HSE06 predicts that substitutional tungsten on the silicon site in 3C-SiC (3C polytype, charge 0, spin 1, about Td symmetry, nucleus: Si with 4 C at 1.89 Å, 4.36 Å from the atom with the most spin, mean of 6 alike) (remark: the isotropic part lacks core polarization) has an isotropic ²⁹Si hyperfine parameter A_iso of -1.07 MHz and an axial component b of the ²⁹Si hyperfine tensor (A∥ = a + 2b) of -0.17 MHz.

PBEsol gives the band of the antisymmetric Si-O stretch of O bonded to two Si (one mode per cell) at the reacting site before the step O-SiMe3* + SiH(NMe2)3 → O-SiH(NMe2)2* + SiMe3(NMe2) (earlier: SiMe3(NMe2) binds at O-H and loses NMe2 as HNMe2) on (101) surface of α-cristobalite SiO2 with 4.9 Q³ silanols/nm² (1.6 nm² cell) (remark: not checked against measurements) a surface-normal component of the infrared intensity per cell of 300 km/mol.

r2SCAN predicts that Ga at an Ta site in a-Cu50Ta50 (mean over sites) (remark: a learned potential made the glass) has a Bader effective charge of Ga, positive for electron loss of -0.35 e, a QTAIM atomic volume of Ga of 15.6 Å^3, a magnetic moment of Ga of 0 Bohr magnetons and a minimum interatomic distance to Ga of 2.49 angstrom.

RPBE//r2SCAN+rVV10 gives the reaction AlMe2Cl → AlMeCl* + Me* (dissociative adsorption) on clean TiN(100) (1.16 nm² cell) (remark: r2SCAN+rVV10 missed its lab check on barriers; its electronic state is in doubt) a barrier height referenced to the adsorbed state of 1.80 eV, a ΔE‡ measured from the infinitely separated reactants of 1.01 eV and a reverse barrier height E_b,rev of 0.03 eV.

rev-vdW-DF2//r2SCAN+rVV10 predicts that the etch step (*N)(*O)2SiF + H2O(g) → (*N)(*O)SiF(OH) + *OH (H2O breaking the Si-O back bond) on a-Si2N2O (1.7 NH2 nm⁻², 3.4 OH nm⁻², 3.4 NH nm⁻²) (at the Si that starts bonded to F at 1.59, O at 1.62, O at 1.62 and N at 1.70 Å, whose 1.62 Å bond breaks, 1.18 nm² cell) (remark: not checked against measurements; one patch of a glass that a learned potential made; one site of one small amorphous model; the surface is metastable, as it has a lower form) has an E_ads of the reactant (negative if bound) of -0.80 eV.

RPBE on rescaled rev-vdW-DF2 geometries predicts that outward diffusion of F at the Si/Ti-terminated C54-TiSi2(131) surface (axes a < b < c, the most weakly bound atom of an adsorbed layer of 9.5 F atoms/nm² (7 per cell), with the others left on the surface, from its most stable site up to 2.15 Å deep to that on the surface) (remark: not checked against measurements; metastable, as a structure with a displaced host atom lies over 1 eV lower; the saddle leads to a state with another adatom moved) has an overall classical barrier height (ZPE excluded) of 0.00 eV.

r2SCAN+rVV10 gives a short-circuited Pt(001)/BaTiO3(001)/Pt(001) capacitor with a tetragonal P4mm film (17 cation planes thick, ending in TiO2, fcc Pt strained to fit the film, abrupt single-domain model, with Hf in place of all the outermost cations at its top interface, polarized toward the top interface) (remark: not checked against measurements) a through-thickness electric field in the film (positive along P, negative against it) of 0.8 MV/cm.

HSE06 ΔSCF on r2SCAN+rVV10 geometries gives a C atom (in a molecule with no bond to the surface; bonded to 3 C and Ru; one of 2 alike) of intact adsorbed Ru(EtCp)2 on clean MgO(100) (coverage 0.71 per nm²) (remark: its lab check passed, but had no case like this) an E_B(C 1s) (adsorbate-free surface E_vac = 0, calibrated to one experimental line) of 289.39 eV.

r2SCAN predicts that a Zn atom (bonded to 5 O; 2.63 Å from the defect) at interstitial H (charge -1; as a hydroxyl; nearest metals In at 2.6 Å, Zn at 2.6 Å, Zn at 2.6 Å, In at 2.7 Å and In at 2.8 Å) in a-InGaZnO (In:Ga:Zn = 2:1:2) (remark: not checked against measurements; a learned potential made the glass; it may ionize in a larger cell; metals trap two of the electrons, and in HSE06 such forms are almost never as stable as charge +1; without the cell's charged background, about 0.2 eV higher per unit of positive charge; with the core hole its sign may differ) has an initial-state ΔBE(Zn 1s) vs. the Zn mean in the defect-free film of -0.12 eV and an initial-state ΔBE(Zn 1s) vs. the same atom without the defect of -0.02 eV.

r2SCAN+rVV10 predicts that Mo solute at the Rh(111)∥BLG coincidence-lattice interface (substituting on the most open Rh site, one solute atom per 0.81 nm², matched at 13:16 surface cells, rotated by 13.9°, graphene strained by -1.6% and -1.6%) (remark: not checked against measurements; an idealized interface, with no sites tried inside the graphene) has a segregation energy from substitutional solution in bulk rhodium (negative when the solute is bound) of 0.50 eV.

RPBE on r2SCAN geometries gives dissolved K in Ir [Fm-3m] (remark: the same calculation in r2SCAN missed its lab check on differences between solutes) a Q_vac (equilibrium, from the most stable site) of 3.11 eV.

ωB97M-V//r2SCAN+rVV10 predicts that acetic acid adsorbed on fluorinated rutile GeO2(110), with 5.6 terminal F and 5.6 bridging F per nm² (coverage 0.93 per nm², intact) (remark: not checked against measurements; depends on the slab's thickness; at best metastable, as a reacted form is lower in r2SCAN+rVV10) has an adsorption energy (negative if bound) of -0.48 eV.

harmonic transition-state theory on rev-vdW-DF2 predicts that the reaction H2* → 2 H* on Al-terminated Al3Ta(110) precovered with 2.9 I per nm² (1.4 nm² cell) (remark: this method missed its lab check on clean surfaces' barriers; the saddle is mainly another motion than the bond's breaking) has a log10 k_fwd (s⁻¹) at 200 °C of 3.1, a log10 k_fwd (s⁻¹) at 300 °C of 4.4, a log10 k_fwd (s⁻¹) at 400 °C of 5.3, a log10 k_b (s⁻¹ per site, unit coverages) at 300 °C of 1.3 and a log₁₀ of the reaction probability per gas-surface collision at 300 °C, without blocking by the layer of -7.3.

r2SCAN predicts that an O atom (bonded to 1 Ga and 2 Zn; 2.58 Å from the defect) at interstitial H (charge -1; as H on metal; nearest metals Ga at 1.6 Å, Ga at 2.7 Å, Zn at 3.0 Å, Zn at 3.0 Å and Ga at 3.1 Å) in amorphous Ga-Zn mixed oxide with a molar Ga-to-Zn ratio of 2:1 (remark: not checked against measurements; a learned potential made the glass; usually not the lowest form at this charge; without the cell's charged background, about 0.2 eV higher per unit of positive charge; with the core hole its sign may differ) has an initial-state ΔBE(O 1s) vs. the O mean in the defect-free film of -0.55 eV and an initial-state ΔBE(O 1s) vs. the same atom without the defect of -0.32 eV.

optB88-vdW//rev-vdW-DF2 gives HiPr-amd adsorbed on Ni/Si-terminated NiSi(010) (axes b < a < c) (HiPr-amd: N,N'-diisopropylacetamidine) (remark: the same calculation in rev-vdW-DF2 missed its lab check) an adsorption energy E_ads (negative = bound) of -2.42 eV and a formation energy E_f with respect to gaseous CH4, NH3 and H2 of 4.21 eV.

r2SCAN+rVV10//rev-vdW-DF2 gives CH3OH* → CH2OH* + H* on Ru(10-15) with 1.2 2,3-dimethylbutadiene molecules per nm² preadsorbed (1.69 nm² cell, dmbd: 2,3-dimethylbutadiene) (remark: the same calculation in rev-vdW-DF2 missed its lab check on clean surfaces' barriers; any barrier to entering the layer is left out) a transition-state energy referenced to the vapor-phase reactant of -0.78 eV.

B3LYP-D4/C-PCM gives the intermediate in the aqueous cleavage of the Si-H bond of Si-H on the dimer of a nine-atom cage cut from Si(100) and capped with H (a cluster model of silicon) by F⁻ with NH4⁺ (3 further explicit waters, etchant at 1 mol/L, its parts already together, associative path; at this point: adduct) a Si-H bond distance (bond to the leaving group) of 1.491 angstrom, a new Si–F bond length of 1.978 angstrom and an angle subtended at the central atom by the added group and the leaving group of 85 °.

rev-vdW-DF2 predicts that the reaction Si2Cl6* → SiCl2SiCl3* + Cl* on Si-terminated CoSi2(111) precovered with 16.1 Si per nm² (1.12 nm² cell) (remark: this method missed its lab check on clean surfaces' barriers) has a transition-state energy relative to the adsorbed reactant of 0.73 eV, a transition-state energy referenced to the vapor-phase reactant of 0.26 eV and a difference in gas-referenced transition-state energy between the covered and clean surfaces (covered − clean) of -0.10 eV.

PBEsol on r2SCAN+rVV10 geometries predicts that (001)-oriented polar orthorhombic ZrO2 (space group Pca2_1) between short-circuited (110)-oriented tungsten electrodes (8 cation planes thick, bcc W strained to fit the film, abrupt single-domain model, polarization counted from cubic fluorite, with 1/2 O removed and 1/2 F added for each outermost cation at its top interface, polarized toward the top interface) (remark: not checked against measurements; includes any change in the interface's reconstruction) has an energy change from the stoichiometric interface (relative to O2 and F2 at 0 K, uncorrected) of 0.34 eV per O replaced.

r2SCAN gives vacancy-assisted manganese migration in ZrC [Fm-3m] (on Zr's site, paired with a vacancy of Zr) (remark: this method missed its lab check; a lower path may be missing) an activation energy of diffusion at a fixed vacancy concentration of 3.72 eV.

DD-PBE0 on r2SCAN geometries gives Ag dissolved interstitially in a-SiCN:H with 21% H (charge 0, mean over cells' lowest sites) (remark: not checked against measurements; the glass is a bond-switching model; charge or spin leaves the guest in some cells; the guest binds to a flaw of the glass in some cells; the glass settled further in some cells) a solution energy relative to a free Ag atom of -0.81 eV.

r2SCAN predicts that interstitial chlorine in NbB2 [P6/mmm] (most stable site, Cl next to 1 B) (remark: the real crystal is probably full of vacancies, unlike this ideal one) has a smallest ħω of the three localized Cl modes in a rigid host lattice of 55 meV, a second-lowest of the three local vibrational mode energies of Cl (host atoms fixed) of 55 meV and a vibrational quantum hν of Cl in a rigid host (stiffest of three modes) of 61 meV.

r2SCAN gives an O atom (bonded to 1 In and 2 Ga at 1.82 to 2.05 Å) in a-InGaZnO (In:Ga:Zn = 1:2:1) (defect-free, quenched sample 7) (remark: such values missed their lab check; a learned potential made the glass) a ¹⁷O quadrupolar coupling constant C_Q of 3.84 MHz and an electric field gradient asymmetry parameter of 0.73.

PBEsol ΔSCF on r2SCAN+rVV10 geometries predicts that a surface Cu atom (bonded to 9 Cu, and to O of the adsorbate; 0.1 Å above the adsorbate-free surface's top heavy atom; one of 2 alike) beside intact adsorbed SiMe2(OMe)2 on pristine Cu(111) (coverage 1.14 per nm²) (remark: its lab check passed, but had no case like this) has a binding energy of the Cu 2p3/2 photoemission line (zero at the Fermi level, calibrated using one measured line) of 932.45 eV and a copper 2p3/2 core-electron binding energy shift (ΔCEBE) from the same level in the substrate of -0.36 eV.

r2SCAN-D4/SMD//B3LYP-D4 predicts that the aqueous cleavage of the Hf-O bond of Hf(OH)3-OSi(OH)3 (a cluster model of a silicate of Hf) by HF2⁻ (3 further explicit waters, etchant at 1 mol/L, a path on which the metal first binds the new group) (remark: this method missed its lab check; includes the metal's uptake of water; the metal may hold too few waters; forms with a further bridge, which can be much lower, were left out) has a ΔG of TS2 vs. separated reactants (Hf–F formation, 25 °C) of -66.9 kJ/mol.

B3LYP-D4/C-PCM with no outer waters gives aqueous [Zr(C9H6NO)(OH)(H2O)4]²⁺ (distorted pentagonal bipyramidal, singlet, ligand bound by 1 phenolic O and 1 ring N; ligand, in any protonation state: 8-hydroxyquinolinate) an O–H bond length of the H with the most positive partial charge of 0.972 angstrom, a vibrational ZPE of 633.1 kJ/mol and a coordination number of zirconium of 7.

PBEsol on HSE06 geometries predicts that substitutional niobium on the aluminum site in α-Al2O3 (charge -1, spin 3/2, about C3 symmetry, nucleus: Al with 6 O at 1.79 to 2.01 Å, 3.24 Å from the atom with the most spin, mean of 3 alike) (remark: the isotropic part lacks core polarization) has an isotropic hyperfine parameter a for ²⁷Al of 5.68 MHz and an axial part b of the aluminum-27 hyperfine interaction (A∥ = A_iso + 2b) of 0.49 MHz.

r2SCAN predicts that one helium atom introduced into the amorphous Ru50Ta50 structure (in one cell, at the most stable site, with nearby atoms Ta 1.98, Ta 2.13, Ta 2.56 Å away) (remark: a learned potential made the glass) has a Bader charge Q_B of helium of -0.14 e, an approximate partial volume of He of 5.9 Å^3 and a largest displacement of any host atom (here Ta) of 0.26 angstrom.

r2SCAN with HSE06 band edges + a polaron self-interaction correction predicts that substitutional silver on the zinc site in ordered Mg0.25Zn0.75Se [P-43m] (an ordered alloy, in the growth that favours it most, with chemical potentials relative to the elements of -0.18 eV for Ag and -1.66 eV for Zn) (remark: not checked against measurements) has a formation energy at the VBM for charge state 0 of 0.77 eV.

LAK on r2SCAN geometries gives an O atom (bonded to 1 In and 2 Ga; 3.22 Å from the defect) at an O vacancy (charge +2; the missing O was bonded to 1 In and 2 Ga; nearest metals In at 2.1 Å, Ga at 2.2 Å, Ga at 2.4 Å, Ga at 3.0 Å and Ga at 3.7 Å) in amorphous In-Ga mixed oxide with a molar In-to-Ga ratio of 1:2 (remark: such values missed their lab check; a learned potential made the glass; includes a lasting rearrangement of the glass) a ¹⁷O quadrupolar coupling constant C_Q of 4.25 MHz.

PBEsol on HSE06 geometries predicts that an oxygen–oxygen defect pair (O_N–O_N) in wurtzite AlN [P63mc] (charge -1, spin 1/2, about C1 symmetry, nucleus: Al with 3 N at 1.94 to 1.98 Å and 1 Al at 2.54 Å, 3.0 Å from the atom with the most spin) (remark: this charge is never the stable one) has a ²⁷Al quadrupolar coupling constant of -8.65 MHz and a spin-up minus spin-down electron count in the atom's Voronoi cell of 0.150 electrons.

HSE06 on r2SCAN+rVV10 geometries gives HfO2 (polar orthorhombic Pca2₁) doped with Be on 3.12% of the cation sublattice and charge-balanced by vacancies on 1.56% of O sites ((001) film at +2% biaxial strain, one quasi-random Hf31BeO63 cell, lowest unconstrained path found for polarization reversal in 32 formula units) (remark: not checked against measurements; the path passes a structure below both polar states) a polarization switching barrier of 15.5 meV per formula unit.